Calculated properties

Q: What does r2SCAN+rVV10//rev-vdW-DF2 give for TaBr2 on the Si-terminated (10-12) surface of TaSi2 (remark: the same calculation in rev-vdW-DF2 missed its lab check)?
A: The formation energy (against Ta(s), HBr(g) and H2(g)) is -3.36 eV.

Task: estimate the PBEsol result for a V_{C} center in rock-salt tantalum carbide (Fm-3m) (remark: not checked against measurements).
Answer: change in formation energy at a hydrostatic volume change of -1.5% -55 meV, change in formation energy at a hydrostatic volume change of +1.5% 41 meV, change in formation energy at -2% biaxial strain in the (001) plane -184 meV, change in formation energy at +2% biaxial strain in the (001) plane 43 meV, change in formation energy at -1% strain under uniaxial stress along [100] -30 meV and change in formation energy at +1% strain under uniaxial stress along [100] 15 meV

Task: estimate the HSE06 on r2SCAN geometries result for c-Si (Fd-3m) at a substitutional Tl doping level of 7.7×10²⁰ cm⁻³ (atomic fraction 1.56%) (neutral dopants in a periodic supercell, undoped r2SCAN lattice parameters, without SOC) (remark: not checked against measurements).
Answer: Fermi level below the valence band edge (undoped host with as many holes in rigid bands) 0.254 eV and density of states at the Fermi level (undoped host with as many holes in rigid bands) 4.7e+21 per eV per cm³

Q: What does binary-encounter-Bethe (BEB) theory on Hartree-Fock orbitals with an ωB97M-V threshold give for gaseous SbCl5 (name: antimony pentachloride) (remark: not checked against measurements)?
A: The electron-impact ionization rate coefficient (Maxwellian electrons, kT = 2 eV) is 2.2e-16 m³/s, the electron-impact ionization rate coefficient (Maxwellian electrons, kT = 3 eV) is 2.5e-15 m³/s, the electron-impact ionization rate coefficient (Maxwellian electrons, kT = 5 eV) is 2e-14 m³/s and the electron-impact ionization rate coefficient (Maxwellian electrons, kT = 10 eV) is 1.2e-13 m³/s.

Task: estimate the r2SCAN ΔSCF result for a nearest-neighbor F_{O}–C_{Al} pair in corundum (alumina) (charge +2, atom: F with 3 Al at 1.85 to 2.13 Å, part of the defect) (remark: such values missed their lab check, which had only other elements).
Answer: core-level F 1s binding-energy shift (relative to F on O's site at charge +1) -0.09 eV, initial-state part of the F 1s shift (relative to F on O's site at charge +1) -0.30 eV and final-state (screening) part of the F 1s shift (relative to F on O's site at charge +1) 0.21 eV

Q: What does ωB97M-V without VV10//ωB97X-D3(BJ) give for gaseous NbOF (name: fluorooxoniobium) (remark: not checked against measurements)?
A: The mean static electronic polarizability is 8.95 Å³.

Task: estimate the transition-state theory with Eckart tunneling on CCSD(T)//ωB97X-D3(BJ) result for the homogeneous gas-phase protolytic reaction between NbF5 and CH3OH producing Nb(CH3O)F4 and HF (remark: the same calculation in ωB97M-V missed its lab check on rates; its basis overbinds saddles with such heavy atoms, so the barrier is probably too low).
Answer: log10 of the rate constant in cm³ molecule⁻¹ s⁻¹ (100 °C, high-pressure limit) -13.1, log10 of the rate constant in cm³ molecule⁻¹ s⁻¹ (200 °C, high-pressure limit) -13.3, log10 of the rate constant in cm³ molecule⁻¹ s⁻¹ (300 °C, high-pressure limit) -13.3 and log10 of the rate constant in cm³ molecule⁻¹ s⁻¹ (400 °C, high-pressure limit) -13.3

Task: estimate the HSE06 result for gamma-TiAl (P4/mmm) (r2SCAN structure).
Answer: mean Fermi velocity 5.87 ×10⁵ m/s

Task: estimate the r2SCAN on HSE06 geometries result for vanadium (V, which isn't a vacancy) on Si's site in α-quartz SiO2 (P3221) (charge 0, spin 1/2, about C2 symmetry, nucleus: O with 2 Si at 1.61 Å, 3.99 Å from the atom with the most spin, mean of 2 alike) (remark: in a test radical the isotropic part was over 25% off the all-electron value).
Answer: isotropic ¹⁷O hyperfine coupling a -0.20 MHz and axial ¹⁷O hyperfine coupling b (A∥ = a + 2b) -0.17 MHz

Task: estimate the B3LYP-D4/C-PCM with no outer waters result for [Mo(H2PO4)(H2O)5]2+ in water (octahedral, quartet, ligand bound by 1 phosphoryl O, protonated at phosphoryl O ×2; ligand, in any protonation state: phosphate).
Answer: O-H bond length of the most positive H 0.974 Å, zero-point energy 431.4 kJ/mol and coordination number of Mo 6

Task: estimate the binary-encounter-Bethe (BEB) theory on Hartree-Fock orbitals with an ωB97M-V threshold result for gaseous SiEtF2 (name: ethyldifluorosilicon) (remark: not checked against measurements).
Answer: total electron-impact ionization cross section at 70 eV 9.42 Å², total electron-impact ionization cross section at 100 eV 9.50 Å², total electron-impact ionization cross section at 200 eV 7.95 Å², total electron-impact ionization cross section at 500 eV 4.88 Å² and total electron-impact ionization cross section at 1000 eV 3.02 Å²

Q: What does r2SCAN-D4//ωB97X-D3(BJ) give for the gas-phase protolysis WCl5 + HN(CH3)2 → W(N(CH3)2)Cl4 + HCl (remark: the same calculation in ωB97M-V missed its lab check on transition metals' reaction enthalpies; strong spin-orbit coupling is left out)?
A: The reaction enthalpy at 298 K is -28.3 kJ/mol.

Task: estimate the r2SCAN + T-matrix and Boltzmann transport result for a C_{O} center in cubic magnesium oxide (Fm-3m) (neutral defect with 2 unpaired electrons, concentration 1 × 10²⁰ cm⁻³) (remark: this method missed its lab check; leaves out scattering by the defect's spin or reorientation; the change in the bonds probably reaches beyond the atoms calculated).
Answer: lattice thermal conductivity at 300 K (with only the defect's mass change) 53.5 W/(m K) and lattice thermal conductivity at 300 K (with only the defect's force-constant change) 44.9 W/(m K)

Q: What does scalar-relativistic CCSD(T) give for a pair of neutral N and Ar atoms in vacuum (lowest electronic state found, relative to the separated-atom limit) (remark: not checked against measurements)?
A: The interaction energy (0.8 Å apart) is 75.61 eV, the interaction energy (0.9 Å apart) is 44.24 eV, the interaction energy (1 Å apart) is 26.46 eV, the interaction energy (1.1 Å apart) is 16.41 eV, the interaction energy (1.2 Å apart) is 10.72 eV and the interaction energy (1.3 Å apart) is 7.471 eV.

Q: What does ωB97X-D3(BJ) give for gaseous SiH2Ph (name: dihydrido(phenyl)silicon)?
A: The zero-point energy is 2.917 eV.

Task: estimate the r2SCAN+rVV10 result for a t-HfO2 (110) slab in vacuum (P42/nmc, 4 cation layers) (orientation given for a 3.6 × 3.6 × 5.2 Å bulk cell, top and bottom each with 2 × (O exchanged for 2 F) per 26 Å²) (remark: not checked against measurements; the film left that phase as it relaxed, and what it became depends on the search).
Answer: mean bond length of F bound to 2 cations (at the surface) 2.10 Å, mean Bader charge of F bound to 2 cations (at the surface) -0.74 e, mean bond length of O bound to 3 cations (at the surface) 2.05 Å and mean Bader charge of O bound to 3 cations (at the surface) -1.28 e

Q: What does r2SCAN+rVV10 give for single Re atom on freestanding pristine hexagonal bilayer SiO2 (remark: this method missed its lab check; a second code binds it more weakly)?
A: The binding energy (at its deepest site, against the free atom, positive if bound) is 0.16 eV and the energy relative to the free atom (at the transition state for passing through) is 1.02 eV.

Task: estimate the HSE06 result for an O dangling bond (backed by one Ge) with added H near the interface of GeO2 on Ge(001) (model 2) (at a depth of 4.3 Å in amorphous GeO2 from interface 2) (remark: one site in one model; a lower structure may be missing; includes a wider rearrangement of the stack; not checked against measurements).
Answer: binding energy (positive if bound) relative to interstitial H 3.8 Å into the amorphous GeO2 (Fermi level at the VBM of Ge) 2.00 eV, binding energy (positive if bound) relative to interstitial H 3.8 Å into the amorphous GeO2 (Fermi level at mid-gap of Ge) 2.00 eV and binding energy (positive if bound) relative to interstitial H 3.8 Å into the amorphous GeO2 (Fermi level at the CBM of Ge) 1.34 eV

Q: What does r2SCAN-D4/SMD//B3LYP-D4 with no outer waters and a literature proton hydration energy give for aqueous-phase dissociation according to [BiCl2(H2O)6]⁺ ⇄ H⁺ + [BiCl2(OH)(H2O)2] + 3 H2O (remark: the same calculation in ωB97M-V/SMD missed its lab check; the method's mean absolute error on like measurements is 4.0 log units)?
A: The pKa at 25 °C is -1.0.

Q: What does r2SCAN-D4//ωB97X-D3(BJ) give for the unimolecular decomposition of MoF2(OH)(g) to MoF(OH)(g) and F(g) (remark: not checked against measurements)?
A: The bond dissociation energy at 0 K is 5.54 eV.

Task: estimate the r2SCAN+rVV10 result for tetrakis(dimethylamido)hafnium adsorbed on a full inhibitor layer of butylphosphonic acid (bound by BuPO3H2 → PC4H10O3* + ½ H2; 5.4 per nm²), less one molecule per cell, on bare tungsten(110) (1.48 nm² of surface per supercell) (remark: not checked against measurements; the reference layer relaxed to a lower form).
Answer: molecular adsorption energy (negative if bound) -0.73 eV

Task: estimate the ωB97M(2)//PBE0-D3(BJ) result for the gas-phase reaction MgCp2(PH3) → MgCp2 + PH3 (remark: not checked against measurements; a ligand is only loosely held).
Answer: bond dissociation enthalpy at 298 K 6.7 kJ/mol

Task: estimate the RPBE//rev-vdW-DF2 result for CH3NCH2_ads → CH3NCH_ads + H_ads on aluminum-terminated Al3Ta(110).
Answer: activation barrier from the adsorbed reactant 0.97 eV and energy of the transition state relative to the gas-phase reactant 0.30 eV

Q: What does r2SCAN+rVV10//rev-vdW-DF2 give for adsorbed CH2CHCCH on Mo(111) (remark: the same calculation in rev-vdW-DF2 missed its lab check on binding energies)?
A: The harmonic free energy of adsorption at 10 Pa (200 °C) is -3.14 eV, the harmonic free energy of adsorption at 10 Pa (300 °C) is -2.84 eV and the harmonic free energy of adsorption at 10 Pa (400 °C) is -2.54 eV.

Q: What does RPBE//rev-vdW-DF2 give for the reaction CH3CH2CH2CH3* → CH3CH2CH2CH2* + H* on Mo/Si-terminated tetragonal MoSi2(110) (remark: the reactant is unbound in this method, so this means little)?
A: The activation barrier from the adsorbed reactant is 1.10 eV.

Q: What does RPBE//rev-vdW-DF2 give for the reaction CH3C(C)C(CH)(CH3)O* + O* → CH3C(C)C(C)(CH3)O* + OH* on Ru(0001)?
A: The activation barrier from the separately adsorbed reactants is 1.49 eV.

Q: What does PBEsol give for perovskite SrHfO3 ((110) film at 0% biaxial strain, space group P-1, pseudocubic axes a ≤ b, single domain at 0 K and fixed strain) (remark: not checked against measurements)?
A: The permittivity between fields of ±1 MV/cm (normal to the film) is 30.7, the polarization induced by 1 MV/cm (normal to the film) is 2.63 μC/cm² and the energy density stored at 1 MV/cm (normal to the film) is 1.31 J/cm³.

Task: estimate the LAK on r2SCAN geometries result for a Zn atom (bonded to 4 O; 3.24 Å from the defect) at interstitial H (charge -1; as a hydroxyl; nearest metals Zn at 2.6 Å, In at 2.7 Å, In at 2.7 Å, Zn at 2.9 Å and In at 2.9 Å) in a-InGaZnO (In:Ga:Zn = 2:1:2) (remark: such values missed their lab check; a learned potential made the glass; it may ionize in a larger cell; metals trap two of the electrons, and in HSE06 such forms are almost never as stable as charge +1).
Answer: quadrupole coupling C_Q of ⁶⁷Zn 18.8 MHz

Task: estimate the RPBE ΔSCF on r2SCAN+rVV10 geometries result for a surface Ni atom (bonded to 3 Si, and to N of the adsorbate; level with the adsorbate-free surface's top heavy atom) beside intact adsorbed NO on pristine NiSi(010) in the Pnma setting with b as the smallest lattice parameter (surface concentration Γ = 0.89 nm⁻²) (remark: its lab check passed, but had no case like this; the thin slab distorts; the surface is metastable, as it has a lower form; its calibration, in a metal, may not carry over; at best metastable, as a reacted form is lower).
Answer: core-level Ni 2p3/2 binding energy (from the Fermi level, calibrated to one measured line) 852.68 eV

Q: What does scalar-relativistic PBE0 give for an isolated pair of neutral Ni and Sb atoms (lowest electronic state found, head-on collision, by centre-of-mass energy) (remark: not checked against measurements)?
A: The distance of closest approach (at 1000 eV) is 0.623 Å and the distance of closest approach (at 3000 eV) is 0.4496 Å.

Task: estimate the rev-vdW-DF2//r2SCAN+rVV10 result for AlMe2Cl adsorbed on AlN(10-10), with one F on each top Al and one H on each top N (intact molecule, surface coverage 1.08 nm^-2) (remark: not checked against measurements; counts from the monomer, though the vapour can be largely dimers).
Answer: adsorption energy (negative if bound) -0.97 eV

Task: estimate the rev-vdW-DF2 result for subsurface interstitial O under the Al-terminated θ-CuAl2(001) surface (1.4 O atoms/nm², most stable site up to 2.15 Å deep) (remark: this method missed its lab check on pure metals).
Answer: absorption energy (O taken from gaseous H2O minus H2, negative if exothermic) -1.40 eV and energy relative to O on the surface 0.71 eV